At the DFT (r2SCAN) level, an O atom (bonded to 2 In and 1 Ga; 2.61 Å from the defect) at an O vacancy holding one H (charge +1; as H on metal; the missing O was bonded to 4 In; nearest metals In at 2.1 Å, In at 2.3 Å, In at 2.3 Å, In at 2.5 Å and Ga at 3.5 Å) in amorphous In-Ga-Zn-O (In:Ga:Zn = 3:1:2) (remark: not checked against measurements; a learned potential made the glass; without the cell's charged background, about 0.2 eV higher per unit of positive charge; with the core hole its sign may differ) shows an initial-state O 1s binding-energy shift (relative to its element's mean in the defect-free film) of 0.48 eV and an initial-state O 1s binding-energy shift (relative to the same atom without the defect) of 0.43 eV.
According to PBEsol on rescaled r2SCAN geometries, a free-standing 0.76 nm diameter [0001] nanowire of MoP [P-6m2] (10 atoms per unit cell, composition Mo$_{5}$P$_{5}$) (remark: this method missed its lab check on elements' work functions) has a work function of 4.33 eV.
At the DFT-PBEsol level, polar orthorhombic (Pca21) Hf0.5Zr0.5O2 with In on 3.12% of the cation sites and Ta on 3.12% of the cation sites (stress-free, one quasi-random Hf15Zr15InTaO64 cell, single domain, axis 1 the long one and 3 along the polarization as counted from fluorite) (remark: not checked against measurements) shows a piezoelectric constant e33 of -1.45 C/m², a piezoelectric constant e31 of -1.71 C/m², a piezoelectric constant e32 of -1.58 C/m², a piezoelectric constant e15 of -0.26 C/m² and a piezoelectric constant e24 of 0.71 C/m².
According to PW6B95-D3(BJ)//ωB97X-D3(BJ), the gas-phase oxygen transfer Rh(acac)(CO) + N2O → RhO(acac)(CO) + N2 (acac: acetylacetonate) (remark: the same calculation in ωB97M-V missed its lab check on transition metals' reaction enthalpies) has a reaction enthalpy at 298 K of -130.9 kJ/mol.
According to rev-vdW-DF2, CH$_{3}$CNHCH$_{3}$* → CH$_{3}$CNHCH$_{2}$* + H* on Rh(111) (remark: not checked against measurements) has a reaction energy (each species adsorbed separately) of 0.01 eV.
According to LAK with a full core hole on r2SCAN geometries, an O atom (neighbours Zn at 1.91 Å (which has 4 O), Zn at 1.95 Å (3 O), Zn at 2.05 Å (4 O), In at 2.23 Å (5 O); 2.68 Å from the defect) at an O vacancy (charge 0; the missing O was bonded to 2 In, 1 Ga and 1 Zn; nearest metals Ga at 1.6 Å, In at 1.9 Å, Zn at 2.0 Å, In at 2.3 Å and In at 3.6 Å) in melt-quenched amorphous InGaZnO$_{4}$ (quench rate 270 K/ps) (remark: such values missed their lab check; a learned potential made the glass) has a shift of the onset of the O K-edge absorption (relative to the same atom without the defect) of -0.07 eV and a shift of the centroid of the O K-edge absorption (relative to the same atom without the defect) of -0.05 eV.
According to DD-PBE0, hydrogen interstitial (H_i) in amorphous In-Ga oxide with In:Ga = 1:1 (realization no. 4 of the 180-atom cell, electron chemical potential at the CBM, atomic reference ½H$_{2}$) (remark: a learned potential made the glass; not checked against measurements) has a formation energy at the most stable site (charge +1) of -0.78 eV and a formation energy at the most stable site (charge -1, counting only the hydride at -1) of 0.18 eV.
According to HISS, the point defect Ge$_{\mathrm{N}}$ in wurtzite GaN [P6$_{3}$mc] (total magnetic moment 1 μB for q = 0 and 0 μB for q = -1) (remark: such values missed their lab check) has a relaxation energy (charge 0, from the geometry of charge -1) of 0.58 eV, a Huang Rhys factor (charge 0, from the geometry of charge -1) of 13, an effective phonon energy (charge 0, along the 0/-1 configuration coordinate) of 39 meV, a relaxation energy (charge -1, from the geometry of charge 0) of 0.63 eV, a Huang Rhys factor (charge -1, from the geometry of charge 0) of 13 and an effective phonon energy (charge -1, along the 0/-1 configuration coordinate) of 42 meV.